HfPt6Ag (P4/mmm), neutral Ag-on-Hf antisite, 32-atom cell, from the pure elements
functional: PET-OMat-S (machine-learned potential)
formation enthalpy: 4.8 eV

NbMo2Pt (P42/mmc), neutral Mo vacancy, 32-atom cell, from the pure elements
functional: PBEsol
formation enthalpy: 2.5 eV

CdZn5S5Te (P3m1), neutral S vacancy (site 5 of 5), 36-atom cell, from the pure elements
functional: HSE06
remark: doubtful: it includes the strain energy of another functional's geometry
formation enthalpy: 3.9 eV

WFe4Zn (F-43m), neutral Zn vacancy, 24-atom cell, from the pure elements
functional: OFR2
remark: doubtful: it includes the strain energy of another functional's geometry
formation enthalpy: 2.6 eV

trigonal BiIrY (P31m), neutral interstitial Y (Y_i), 27 atoms per supercell, pure elements as reference
functional: r2SCAN
formation enthalpy: 2.2 eV

monoclinic Au2Cu4Pt3 (C2/m), neutral Cu-on-Pt antisite (Cu_Pt) (next to 3 Au, 6 Cu and 3 Pt), 36 atoms per supercell, pure elements as reference
functional: r2SCAN
formation enthalpy: -0.1 eV

rhombohedral Ca2HgI4 (R-3m), neutral Ca-on-I antisite (Ca_I) (site 1 of 2), 28 atoms per supercell, pure elements as reference
functional: HSE06
remark: doubtful: it includes the strain energy of another functional's geometry
formation enthalpy: 4.6 eV

YRhZn4 (F-43m), neutral Zn vacancy, 24-atom cell, from the pure elements
functional: r2SCAN
remark: doubtful
formation enthalpy: 1.6 eV

monoclinic S6SeSn4Te (Cm), neutral S-site vacancy (V_S) (site 4 of 4), 24 atoms per supercell, pure elements as reference
functional: HSE06
formation enthalpy: 1.4 eV

orthorhombic Ag11CuSbSn3 (Pmm2), neutral Ag-site vacancy (V_Ag) (site 6 of 6), 32 atoms per supercell, pure elements as reference
functional: PBEsol
formation enthalpy: 0.5 eV

Pb6S2Se3Te (P-3m1), neutral Se vacancy (site 2 of 2), 36-atom cell, from the pure elements
functional: PET-MAD-S 1.6 (machine-learned potential)
formation enthalpy: 2.8 eV

Co2AlSi (Fm-3m), neutral Co-on-Al antisite, 32-atom cell, from the pure elements
functional: r2SCAN+rVV10
formation enthalpy: 1.1 eV